First-principles data

## SnSi₃ (P2₁/m, #11), substitutional gallium on the tin site (Ga_Sn), 1/8 substitution
DFT (PBEsol) results
DOS within ~0.4 eV of EF: 0.153 states/eV per atom